Computed values

Dy3 Mg13 in Pm-3m / r²SCAN, quasi-harmonic to first order / mean linear thermal expansion at 300 K by r2SCAN 18.4 10⁻⁶/K / mean Grüneisen parameter at 300 K by r2SCAN 1.39 / thermal pressure coefficient at 300 K by r2SCAN 2.27 MPa/K
As1 Be1 Ga1 Te1 in Pna21 / r²SCAN+rVV10 / bulk modulus 65 GPa
Cd1 In1 in R-3m / r²SCAN, for the best-conducting or the mean polarisation / energy of the lowest plasmon for the best-conducting or the mean polarisation 9.45 eV
C1 Os7 V2 in P63/mmc / r2SCAN (remark: metallic, and in good metals electrons carry most of the heat) / Debye mean of the sound speeds 3.87 km/s / highest sound speed in any direction 6.40 km/s / lowest sound speed in any direction 3.35 km/s / acoustic impedance of a polycrystal 112.5 MRayl / least lattice thermal conductivity at 300 K by Cahill's model 1.12 W/(m K)
Fe3 Ge1(221) in Pm-3m / r2SCAN / surface energy 1.97 J/m²
B4 Ba1 O7 in R32 / MPB, on r²SCAN with the gap of HSE06 / shortest wavelength at which a waveguide's dispersion is anomalous 604 nm
Cl5 Ga2 N1 O2(1-11) in P-1 / r²SCAN+rVV10 / surface energy 0.11 J/m²
B1 Os3 in R-3c / r2SCAN / volume 12.6 Å³ per atom
Ag12 Al4 Ge16 Mg13(100) in I-43m / PBEsol / work function 4.33 eV
NbVO3F in Cc / r²SCAN+U / volume 11.8 Å³ per atom
B2 Li3 in R-3m / r²SCAN+rVV10 / volume 13.3 Å³ per atom
Mg1 Mn1 Se2 in P-4m2 / r2SCAN / net magnetic moment 0.00 μB per atom
Ba5SrTe2O12 in I41/a / r²SCAN+rVV10 / calculated band gap 4.31 eV
NaLa2BiSeS in R3m / rev-vdW-DF2 / net magnetic moment 0.00 μB per atom
Hf7 O16 Si1 in P1 / r²SCAN+rVV10 / net magnetic moment 0.00 μB per atom
Sb2TeSe2 in Pnma, (130) surface / r²SCAN+rVV10 / surface energy 0.23 J/m²
C1 Hf3 O4 in Cmcm / r2SCAN / formation energy -2.99 eV per atom
Co6 Ga1 W1 in Fm-3m / r2SCAN / volume 11.5 Å³ per atom
RhTe3 in Im-3 / r2SCAN / calculated band gap 0.00 eV
NaAg3Ti2Se6 in P31m / r²SCAN+rVV10 / density 5.56 g/cm³ / energy above competing phases 68 meV/atom / cohesive energy 3.86 eV/atom
Ga3GeSbAs2 in Imm2 / HSE06 / calculated least direct gap 0.65 eV
B1 Cs1 Hf6 I14 in Cmce, temperature: 300 / Boltzmann equation in PET-MAD, on a structure that the potential relaxed and DFT didn't / share of the lattice thermal conductivity that is tunnelling between modes at 300 K by the Boltzmann equation in a learned potential 12.62 % / share of the heat-carrying phonons' scattering that is by four-phonon collisions at 300 K by the Boltzmann equation in a learned potential 6.9 % / free path beyond which half of the heat is carried at 300 K by the Boltzmann equation in a learned potential 24.9 nm / lattice thermal conductivity along a at 300 K by the Boltzmann equation in a learned potential 0.59 W/(m K) / lattice thermal conductivity along b at 300 K by the Boltzmann equation in a learned potential 0.32 W/(m K) / lattice thermal conductivity along c at 300 K by the Boltzmann equation in a learned potential 0.55 W/(m K)
Sn(SO4)2 in P-3 / r²SCAN+rVV10 / shear modulus 32 GPa / Young's modulus 74 GPa
Cd1 Cu2 Te4 Ti1 in I-42m / r²SCANh / formation energy -0.45 eV per atom
Cu3 Ge2 in Pnma / r2SCAN / formation energy 0.10 eV per atom
Lu2CrTh3O12 in Cmme, temperature: 300 / r2SCAN / lattice thermal conductivity in its best direction at 300 K by the Boltzmann equation in r2SCAN 7.14 W/(m K) / mean lattice thermal conductivity with one isotope of each element at 300 K by the Boltzmann equation in r2SCAN 5.47 W/(m K) / share of the heat-carrying phonons' scattering that is by four-phonon collisions at 300 K by the Boltzmann equation in r2SCAN 6.4 % / free path beyond which half of the heat is carried at 300 K by the Boltzmann equation in r2SCAN 12.8 nm / lattice thermal conductivity along a at 300 K by the Boltzmann equation in r2SCAN 6.84 W/(m K) / lattice thermal conductivity along b at 300 K by the Boltzmann equation in r2SCAN 7.14 W/(m K)
Co1 O6 Sc3 in R-3 / G₀W₀@r²SCAN, before the exciton / calculated band gap by G0W0, before the exciton 3.40 eV
Al1 Nb4 Pt1 Ta2(121) in Pmmm / r2SCAN / work function 4.03 eV
B4 Fe1 Mn2 in Immm / PBEsol / phonon-limited resistivity at 300 K along the best direction 56.63 μΩ cm / mean spin polarisation of a current that phonons alone scatter 45 % / size of the mean spin polarisation of a current that phonons alone scatter 45 % / largest spin polarisation along any direction of a current that phonons alone scatter 54 %
O6 Se2 Si1 in Pa-3 / r²SCAN+rVV10 / volume 11.9 Å³ per atom
LuHf7NiRh4Ir3Bi8 in R3m / r²SCAN+rVV10 / formation energy -0.71 eV per atom
O2 Ru1 in Pbcn / r²SCAN+rVV10 / shear modulus 98 GPa / Young's modulus 261 GPa